Calculated properties

| compound | space group | case | method | result | experimental value |
|---|---|---|---|---|---|
| hexagonal lanthanum chloride | - | NSP calculation | r2SCAN+rVV10 | ΔEf -2.87 eV per atom | LaCl3 (P63/m): formation enthalpy = -1071.1 kJ/mol (298.15 K) |
| magnesite (MgCO3) | R-3c | (10-14) surface | r2SCAN | surface formation energy 0.63 J/m² | - |
| C15b LaMgNi4 | - | (100) face | BEEF-vdW, on RPBE's structures | N adsorption energy (BEEF-vdW) -0.37 eV | - |
| calcite-type ScBO3 | R-3c | - | r2SCAN | G-modulus 86 GPa; Young's modulus of elasticity 222 GPa | - |
| Tb2FeGa6 | Fm-3m | - | r2SCAN | ΔEf -0.55 eV per atom | - |
| MgCoGe | P4/nmm | - | r2SCAN+rVV10 | K0 95 GPa | - |
| cubic K3Sb | Fm-3m | - | HSE06 | calculated lowest direct bandgap 1.36 eV | band gap = 1.4 eV (cubic, p-type) |
| BaY2ZnO5 | Pnma | - | r2SCAN | G-modulus 68 GPa; Young's modulus of elasticity 175 GPa | - |